Simulation summary

DD-r2SCANH run on Mo₄S₂Te₃Se₃ (Pm, monoclinic) finished: theoretical energy gap = 0.99 eV
PET-OMAD-S (machine-learned potential) run on TiV₂WN₂ (Imm2, orthorhombic) finished: atomic volume = 11.3 A^3/atom
DFT-HSE06 run on MnFe₄ (R3̄m, rhombohedral), zinc dopant on a manganese site (Zn(Mn)), sublattice concentration 1/7 (remark: doubtful: it includes the strain energy of another functional's geometry) finished: substitution energy = -1.25 eV
DFT-PBEsol run on ZrTi₃Pd₁₂ (P3̄m1, trigonal) finished: longitudinal wave velocity of the polycrystalline aggregate = 5.601 km/s, polycrystalline transverse sound velocity = 3.014 km/s, Debye characteristic temperature from elastic data = 408.3 K
PBEsol+DMFT run on (110) Sc₂FePt surface (P4/mmm, tetragonal), 6.7 Å thick film finished: largest long-lived d-shell local moment in the paramagnetic state = 1.765 μB, max. instantaneous d moment = 2.243 μB, quasiparticle mass renormalization = 2.766
DFT-r2SCAN run on (100) B19 NbPt surface, 11.5 Å thick film finished: theoretical energy gap = 0.00 eV; vs observed: bulk NbPt (phase not stated): band gap = 0 eV (a metal, no gap)
DFT-PBEsol run on Sn7GeSi6C2 (Pm) finished: ΔE_f = 0.37 eV atom⁻¹
r2SCAN+D4 run on In₆NP₅ (P3m1, trigonal), neutral nitrogen-on-indium antisite defect (N(In)) (site 1 of 6), 36-atom host supercell, chemical potentials taken from the elemental phases finished: formation energy = 4.43 eV
DFT-HSE06 run on Ti₂C (I4₁/amd, tetragonal), magnesium dopant on a titanium site (Mg(Ti)), sublattice concentration 1/16 finished: density of states within about 0.4 eV of the Fermi energy = 0.397 states/eV per atom
r2SCAN+SOC run on (112̄0) La₂Au₆Al surface (P3̄m1, trigonal), 12.5 Å thick film (remark: doubtful: it includes the strain energy of another functional's geometry) finished: γ_surf = 0.94 J/m²
MS-B86bl run on (101̄1) Ir₄Ni surface (R3̄m, rhombohedral), 9.3 Å thick film finished: density of states within about 0.2 eV of the Fermi energy = 1.356 states/eV per atom
N12 run on Ba₃Sc₂Bi₄ (C2/m, monoclinic), neutral scandium-on-bismuth antisite defect (Sc(Bi)) (3-fold site), 27-atom host supercell, chemical potentials taken from the elemental phases (remark: doubtful: it includes the strain energy of another functional's geometry) finished: formation energy = 3.48 eV
r2SCAN-L run on BiTeSe₄ (P1̄, triclinic), atomically thin sheet, 2-layer stack finished: workfunction = 5.79 eV
DFT-r2SCAN run on Mg₉Si₅ (P6₃/m, hexagonal), bismuth dopant on a magnesium site (Bi(Mg)) (11-fold site), sublattice concentration 1/18 finished: lattice parameter a = 7.190 Å, lattice constant c = 12.38 Å, ⟨d_NN⟩ (dopant site, 11-fold coordination) = 3.183 Å, atomic volume change ΔΩ/Ω_0 = 2.245 %
DFT-HSE06 run on InGa₃N₂As₂ (Cmm2, orthorhombic) finished: density of states within about 0.4 eV of the Fermi energy = 0.082 states/eV per atom
SOGGA run on Pb₆Se₅ (C2/m, monoclinic), bismuth dopant on a lead site (Bi(Pb)) (site 2 of 2), sublattice concentration 1/18 (remark: doubtful: the cells may differ in a second way, such as a distortion that only some of them made, so their differences needn't come from the stated change) finished: density of states within about 0.4 eV of the Fermi energy = 0.250 states/eV per atom
r2SCAN+rVV10 run on (100) CaMnOS surface (Cmc2₁, orthorhombic), 7.5 Å thick film (remark: not the ground state) finished: maximum spin magnetic moment on a single atom = 4.126 μB
DFT-PBEsol run on MoMnNi14 (P4/mmm), neutral Mn-on-Ni antisite (site 5 of 5), 32-atom cell finished: density of states within about 0.4 eV of the Fermi energy = 1.403 states/eV per atom, spin polarization near the Fermi level = -13.18 %, cell spin magnetic moment = 16.21 μB, maximum spin magnetic moment on a single atom = 2.968 μB
revTPSS run on NbWS₃Te (Pmm2, orthorhombic) finished: density of states within about 0.4 eV of the Fermi energy = 0.483 states/eV per atom
DFT-PBEsol run on Nb₂Cu₃Al (P6₃/mmc, hexagonal), hafnium dopant on a niobium site (Hf(Nb)), sublattice concentration 1/12 (remark: doubtful: two programs disagree under PBEsol) finished: cell spin magnetic moment = 0.000 μB
DFT (LDA) run on (100) CrCoPt₂ surface (I4/mmm, tetragonal), 3.7 Å thick film (remark: not the ground state) finished: density of states within about 0.2 eV of the Fermi energy = 2.095 states/eV per atom, spin polarization near the Fermi level = -6.82 %, maximum spin magnetic moment on a single atom = 3.667 μB
DFT-HSE06 run on (100) GeTe surface (P4/m, tetragonal), 11.1 Å thick film finished: E_vac − E_VBM = 4.71 eV
GW (G0W0@r2SCAN) run on (010) RbHS surface (P2₁/m, monoclinic), 15.1 Å thick film (remark: doubtful) finished: theoretical energy gap = 5.86 eV
HSE06+D3(BJ) run on Sn₄S₅Te₃ (P3m1, trigonal), neutral sulfur vacancy defect (Vac(S)) (site 3 of 5), 36-site supercell finished: density of states within about 0.4 eV of the Fermi energy = 0.340 states/eV per atom
DFT-r2SCAN run on auricupride (AuCu₃), tantalum dopant on a copper site (Ta(Cu)), sublattice concentration 1/24 finished: density of states within about 0.4 eV of the Fermi energy = 0.368 states/eV per atom
DFT-HSE06 run on Be2SeTe (I-42d) finished: photon energy at which the absorption coefficient reaches 10 μm⁻¹ = 4.778 eV, spectral reflectance at 589 nm = 19.83 %, real refractive index (589 nm) = 2.605, extinction coefficient at 589 nm = 0.000, real refractive index (193 nm) = 3.127, extinction coefficient at 193 nm = 2.915
optB88-vdW run on MoCuAl₄ (P4/mmm, tetragonal) finished: density of states within about 0.4 eV of the Fermi energy = 0.516 states/eV per atom
DFT-r2SCAN run on CdZn₃Te₄ (P1, triclinic) finished: lattice parameter a = 4.390 Å, unit cell dimension b = 7.623 Å, lattice constant c = 7.636 Å
DFT-r2SCAN run on AgHg₂BSe₄ (I4̄, tetragonal), bismuth dopant on a mercury site (Bi(Hg)) (site 1 of 2), sublattice concentration 1/8 finished: lattice parameter a = 5.928 Å, lattice constant c = 11.28 Å, ⟨d_NN⟩ (dopant site, 4-fold coordination) = 2.838 Å, atomic volume change ΔΩ/Ω_0 = 2.665 %
r2SCAN+SOC run on (001) CaPt₄Ge₂ surface (P4₂/mnm, tetragonal), 5.9 Å thick film finished: workfunction = 4.42 eV
DFT-HSE06 run on Ti₃Nb₁₃ (Amm2, orthorhombic) finished: density of states within about 0.4 eV of the Fermi energy = 1.218 states/eV per atom
mTASK run on ReGaSi (P4/nmm), (110) surface, 11.2 Å film finished: workfunction = 3.82 eV